## Sr2AuSn in Amm2
r²SCAN results
compression modulus: 37 GPa

## Nb7Rh6 in R-3m
SevenNet-0 (machine-learned potential) results
volume per atom: 16.5 Å³ per atom

## MoNi7 in Fm-3m
PBEsol results
mass per unit volume: 9.581 g cm⁻³
average nearest-neighbor distance: 2.495 Å
unit-cell parameter a: 7.056 Å
mean Mo-site bond distance (CN = 12): 2.495 Å

## As2S2Se in R-3m
r²SCAN results
directionally averaged hole effective mass (harmonic mean): 0.548 m_e

## Mg4Hf4Cu3AgCd4 in P-43m
PET-MAD-S 1.6 (machine-learned potential) results
E_form: -0.04 eV per atom

## FeRh3Al2 in P4/mmm, -2.4% biaxial strain in the (001) plane
PBEsol+DMFT results
max. long-lived d moment (PM state): 2.876 μ_B
maximum instantaneous local moment of a d shell: 3.024 μ_B

## CaLaAlSn in Amm2, on the lattice of CaLaGaSn
r²SCAN results
DOS near EF (about ±0.2 eV): 0.485 states/eV per atom
average Fermi velocity: 3.287 10⁵ m/s
modulus of rigidity (Hill average): 30.66 GPa
VRH Young's modulus: 77.51 GPa
Poisson's ratio (Voigt–Reuss–Hill average): 0.264
polycrystalline P-wave velocity: 4.570 km s⁻¹

## WVS2Se2 in P3m1
r²SCAN+rVV10 results
E_form: -0.70 eV per atom